{"compound": "dissociative electron attachment to gas-phase TaHF2 yielding F⁻ and TaHF", "method": "B2GP-PLYP-D3(BJ)//ωB97X-D3(BJ)", "remark": "not checked against measurements; a ground state's spin is unsure", "0 K thermochemical limit for the reaction [eV]": 3.62}
{"compound": "IrF6* + BH2* → IrF5* + BH2F* on Ir(111)", "method": "harmonic transition-state theory on RPBE//rev-vdW-DF2", "remark": "a reactant or product has no intact minimum; further bonds break past the saddle", "log10 of the forward rate constant in s⁻¹ at 200 °C, per site at unit coverages": 9.6, "log10 of the forward rate constant in s⁻¹ at 300 °C, per site at unit coverages": 10.1, "log10 of the forward rate constant in s⁻¹ at 400 °C, per site at unit coverages": 10.5}
{"compound": "HCOOH(a) → HCOO(a) + H(a) on the Rh(111) surface with a preadsorbed chlorine density of 6.0 atoms/nm²", "system": "lateral cell area: 1.01 nm²", "method": "harmonic transition-state theory on RPBE//rev-vdW-DF2", "remark": "the reactant is unbound in this method, so this means little", "log10 k_f(200 °C) in s⁻¹": 7.7, "log10 k_f(300 °C) in s⁻¹": 8.6, "log10 k_f(400 °C) in s⁻¹": 9.3}
{"compound": "polar o-Hf0.25Zr0.75O2 with 6.25% of the cations replaced by Ce", "system": "stress-free, one Zr23Hf7Ce2O64 SQS, homogeneous ferroelectric reversal along the tetragonal-mediated path", "method": "HSE06 on r²SCAN+rVV10 geometries", "calculated band gap (at the transition state) [eV]": 4.15}
{"compound": "WHF5* + H* → WF5* + H2* step on the (110) surface of W", "method": "RPBE//rev-vdW-DF2", "remark": "this method puts whole depositions too far uphill", "ΔE_r (each adsorbed species calculated separately) [eV]": -0.25}
{"compound": "hydrogen interstitial near the heterointerface of an amorphous Al2O3 film on amorphous InGaZn4O7", "system": "on the a-Al2O3 side, 1.5 Å from interface 2, bonds: 1 O at charge +1, 2 Al at charge -1", "method": "HSE06", "remark": "one site in one model; a metastable level; this method missed its lab check; includes rebonding", "ΔQ = (Σ m_i ΔR_i²)^½ between charge states 0 and -1 [amu^½ Å]": 4.0}
{"compound": "surface reaction cyclo[CH(SiH)CHCHCHCH](ads) → cyclo[CH(Si)CHCHCHCH](ads) + H(ads) on MnP-type RhSi(011) (Si termination, b < a < c setting)", "method": "rev-vdW-DF2", "silicon-hydrogen distance in the activated complex (bond being broken) [Å]": 2.14, "transition-state imaginary-mode wavenumber with immobile slab atoms, sign dropped [cm^-1]": 629, "net charge on the adsorbate at the saddle point (Bader partitioning) [e]": -0.68, "ZPE difference between transition state and initial state [eV]": -0.08}
{"compound": "HCHO adsorbed on the Ni (111) facet", "method": "rev-vdW-DF2", "ΔZPVE on adsorption [eV]": 0.07, "Bader charge on the adsorbate (net) [e]": -0.49, "work function change upon adsorption at one adsorbate per 0.85 nm² [eV]": -0.29, "ω_max of the adsorbate (harmonic) [cm^-1]": 2996}
{"compound": "atomic S adsorbed on bare NiSi(010), in the setting Pnma, whose b is the shortest axis", "system": "areal density of adsorbates: 0.89 nm⁻²", "method": "rev-vdW-DF2", "remark": "the thin slab distorts; the surface is metastable, as it has a lower form; a bond of the surface opens", "shortest adsorbate–surface S–Ni distance [Å]": 2.36}
{"compound": "beta-silicon nitride", "space_group": "No. 176", "system": "sulfur dopant on a nitrogen site (S_{N}), 2c Wyckoff site, 3 Si neighbors at an average of 1.73 Å, chemical potentials referenced to the elemental phases (Δμ_i = 0)", "method": "r²SCAN with HSE06 band edges", "remark": "not converged with the cell's size; not checked against measurements", "defect formation energy with E_F halfway between the VBM and CBM [eV]": 4.15, "energetically most favorable charge state, Fermi level halfway between VBM and CBM [e]": 1}
{"compound": "adsorbate-free Si(100) with buckled Si-Si dimers in a p(2×2) arrangement", "system": "C atom (bonded to H, O and 2 C) of intact adsorbed iPrOH, adsorbed at an areal density of 0.85/nm²", "method": "r²SCAN ΔSCF on r²SCAN+rVV10 geometries", "remark": "not checked against measurements", "initial-state part of the C 1s shift (relative to C bonded to H, O and 2 C in gaseous iPrOH) [eV]": 2.19}
{"compound": "a Si vacancy near the interface of SiO2 on the polar faces of 4H-SiC", "system": "5.8 Å into the 4H-SiC from interface 1, the Si face, (0001), of 4H-SiC against SiO2, at a site bonded to 4 C", "method": "HSE06", "remark": "one site in one model; the defect moves or rebonds away from this site; this method missed its lab check", "Fermi level above the amorphous SiO2 VBM at which charge states +1 and 0 have equal formation energy [eV]": 4.06, "energy from the +1/0 transition level up to the amorphous SiO2 CBM [eV]": 3.41, "E_t − E_v (0/-2), 4H-SiC [eV]": 2.40, "thermodynamic charge-transition level ε(0/-2) below the conduction-band minimum of 4H-SiC [eV]": 0.74, "Fermi level above the amorphous SiO2 VBM at which charge states 0 and -2 have equal formation energy [eV]": 4.49, "energy from the 0/-2 transition level up to the amorphous SiO2 CBM [eV]": 2.99}
{"compound": "O at an interstitial site in amorphous InGaZnO4 formed by cooling at 270 K/ps", "system": "at a site where it rests at charge 0 as a peroxide ion, with O bonded to Ga at 2.10 Å, In at 2.19 Å, Ga at 2.28 Å, and O bonded to In at 2.22 Å, In at 2.24 Å, Fermi level at the conduction band minimum, against ½O2", "method": "HISS", "remark": "a learned potential made the glass; not checked against measurements, and a related check on crystals missed; one site in one model; includes a lasting rearrangement of the glass", "defect formation energy E^f[X^q] for q = -2 [eV]": -2.14}
{"compound": "GaAs(110) (clean surface)", "system": "surface As atom (bonded to Ga, and to 2 O of the adsorbate; 1.4 Å above the adsorbate-free surface's top heavy atom) beside reacted O3 (split into O2 (on As and Ga) and O (on Ga)), adsorbed at an areal density of 0.74/nm²", "method": "r²SCAN on r²SCAN+rVV10 geometries", "remark": "other products may be lower", "Q_Bader of As (ground state) [e]": 0.77}
{"compound": "gas-phase abstraction pathway from Al(CH3)3 + CH3 to Al(CH2)(CH3)2 + CH4", "method": "r²SCAN-D4//ωB97X-D3(BJ)", "remark": "the same calculation in ωB97M-V missed its lab check on activation energies", "activation enthalpy ΔH‡ at 298 K for the doublet pathway from isolated reactants [kJ/mol]": 30.3}
{"compound": "Zn(C2H5)2 adsorbate on the bare Ti(0001) surface", "system": "coverage 0.84 per nm², reacted: split into ZnC2H5 (on Ti), C2H2 (on Ti) and 3 × H (on Ti), 1 Zn-C and 3 C-H bonds opened", "method": "rev-vdW-DF2", "remark": "the same calculation in r2SCAN+rVV10 missed its lab check; the program warned about an electronic state; other products may be lower", "energy change on reactive adsorption of the gas-phase molecule (negative if exothermic) [eV]": -5.28}
{"compound": "molybdenum disilicide (MoSi2)", "space_group": "No. 139", "system": "chemical (antisite) disorder, degree of long-range order η = 0.76, 1 for perfect order, 0 for a random alloy", "method": "LDA on PBEsol geometries", "remark": "run without spin, though such a defect may be magnetic", "g(E_F), electronic density of states per atom at the Fermi level [states/(eV atom)]": 0.30, "excess energy per atom over the defect-free crystal [eV atom⁻¹]": 0.293}
{"compound": "Zn-doped rutile TiO2 with 1 Zn replacing Ti and 1 O vacancy per 16 formula units", "system": "single-domain Cm phase, lowest-energy configuration sampled, clamped at its stress-free lattice, 0 K, parent rutile axes ordered a ≤ b", "method": "LDA", "remark": "the same calculation in r2SCAN+rVV10 missed its lab check; the cell is polar, so this may be a frozen ferroelectric's response; undoped rutile TiO2 comes out much too soft", "c-axis large-signal dielectric constant κ for a ±1 MV/cm field swing": 197, "change in c-axis polarization on applying 1 MV/cm along c with the stiffer polarity [μC/cm2]": 14.09, "dielectric energy density at 1 MV/cm along the stiffer of the ±c directions [J/cm³]": 6.05, "P(1 MV/cm) − P(0) along c in the softer sense [μC/cm2]": 20.55, "stored energy density W at E = 1 MV/cm (E ∥ c, softer sense) [J/cm³]": 8.50}
{"compound": "a-HfO2 slab with 6.7 surface OH per nm²", "system": "Mo(CO)6 adsorbed, slab cell with a surface area of 1.19 nm²", "method": "transition-state theory on r²SCAN+rVV10", "remark": "not checked against measurements; one patch of a glass that a learned potential made", "Arrhenius E_a for molecular desorption at 250 °C [eV]": 0.64, "log10 of the prefactor of molecular desorption in s⁻¹ at 250 °C": 16.9, "log10 of the first-order rate constant for molecular desorption in s⁻¹ at 150 °C": 9.3, "log10 of the first-order rate constant for molecular desorption in s⁻¹ at 250 °C": 10.7, "log10 of the first-order rate constant for molecular desorption in s⁻¹ at 350 °C": 11.7, "log10 of the first-order rate constant for molecular desorption in s⁻¹ at 450 °C": 12.4}
{"compound": "Rh-for-Zr substitution in amorphous Ru50Zr50", "system": "mean value over the sites sampled", "method": "PBEsol on r²SCAN geometries", "remark": "not checked against measurements; a learned potential made the glass; only 1 site gave a value; sites were chosen for an easy hop of the host's atom", "impurity–vacancy binding energy with a neighboring V_Zr (positive values mean attraction) [eV]": -0.04}
{"compound": "cleavage of the Si–O bond of Si(OH)F2-OH by HF in the presence of H3O⁺ in water", "system": "extra explicit H2O: 3, etchant: 1 mol/L, preassociated, mechanism: associative", "method": "ωB97M-V/C-PCM//B3LYP-D4", "remark": "this method missed its lab check; the change with temperature is unreliable", "log10 of the per-bond transition state theory rate in s⁻¹ at 80 °C with 1 M preformed etchant complex": 3.2}
{"compound": "quartz (silica)", "space_group": "No. 154", "system": "carbon–carbon defect pair (C_{O}–C_{O}), charge +1, spin 1/2, about C1 symmetry, nucleus: Si with 2 O at 1.57 Å and 2 C at 1.82 to 1.87 Å, 1.87 Å from the atom with the most spin", "method": "DD-PBE0 on HSE06 geometries", "remark": "this charge is never the stable one", "spin density integrated over the atom's Voronoi cell [electrons]": 0.217}
{"compound": "SiH3(NMe2) adsorbed on bare wurtzite ZnO(10-10)", "system": "coverage 0.75 × 10¹⁴ cm⁻², molecular state", "method": "r²SCAN+rVV10", "remark": "at best metastable, as a reacted form is lower in r2SCAN+rVV10", "Bader charge on the adsorbate (net, positive for electron loss) [e]": 0.17, "E_vac(after adsorption) − E_vac(before adsorption) [eV]": -0.03}
{"compound": "amorphous In2O3 with one O atom replaced by Cl", "system": "O site, d(In–O) = 2.04, 2.05, 2.10 Å in the defect-free cell, E_F = E_CBM, chemical potentials from ½Cl2 and ½O2", "method": "DD-PBE0", "remark": "a learned potential made the glass; not checked against measurements; one site in one model; may include the glass's own relaxation; includes a lasting rearrangement of the glass", "defect formation energy E^f[X^q] for q = +1 [eV]": 1.43}